First-principles data

| Compound | Case | Method | Remark | net Bader charge of the aluminum atom in the ground state [e] | Bader atomic charge q(Al) in the core-hole final state, hole charge counted [e] |
|---|---|---|---|---|---|
| Al2O3(0001) (α phase, clean surface) | surface Al atom (bonded to 3 O, and to S of the adsorbate; 0.3 Å above the adsorbate-free surface's top heavy atom) beside intact adsorbed EtSH, adsorbate coverage of 0.73 per nm² | r2SCAN on r2SCAN+rVV10 geometries | - | 2.45 | 2.83 |
| bare, unpassivated (10-10) AlN | surface Al atom (bonded to 3 N, and to O of the adsorbate; 0.1 Å above the adsorbate-free surface's top heavy atom) beside reacted EtOH (split into C2H5O (on Al) and H (on N)), adsorbate coverage of 1.08 per nm² | r2SCAN on r2SCAN+rVV10 geometries | other products may be lower | 2.43 | 2.78 |